formula & space group & case & functional & reflectivity R(λ = 589 nm) [%] & optical constant n at 589 nm & extinction coefficient k at 589 nm & optical constant n at 193 nm & extinction coefficient k at 193 nm & experiment \\
\hline
ZnO & P3m1 & +1.2% biaxial strain in the (0001) plane & r²SCAN & 12.49 & 2.038 & 0.294 & 2.011 & 0.434 & unstrained ZnO (zincite, P63mc): refractive index 2 \\